At the LAK level, Ca3O6Sc2 (space group I4/mmm) (keeping the Ca3Al2O6 lattice) shows a hole mass (harmonic mean over directions) of 1.115 m_e. According to HSEsol, CaAl2S4 (space group I422) (remark: doubtful) has a hole mass (harmonic mean over directions) of 1.020 m_e. At the GGA-PBEsol level, ordered Mg0.5Cd0.25Zn0.25Te (space group Cm) shows a hole mass (harmonic mean over directions) of 0.353 m_e. According to HSE06+D3, α-KrF2 (space group I4/mmm) (at 1 GPa) (remark: doubtful) has a hole mass (harmonic mean over directions) of 3.143 m_e. At the PBEsol+D3(BJ) level, AgLuS2 (space group I41md) (at 6 GPa) shows a hole mass (harmonic mean over directions) of 0.439 m_e. According to r2SCAN+D3(BJ), monoclinic lanthanum dititanate has a hole mass (harmonic mean over directions) of 2.130 m_e. At the r2SCAN+D3(BJ) level, Ge6H16O4P2 (space group P-1) shows a hole mass (harmonic mean over directions) of 1.428 m_e. At the GGA-PBEsol level, CdF6Ni (space group R-3) (uniaxial strain ∥ [0001]: -2%) shows a hole mass (harmonic mean over directions) of 4.221 m_e, an energy relative to the unstrained cell of 0.756 meV/atom and a uniaxial stress, positive in tension of -0.930 GPa.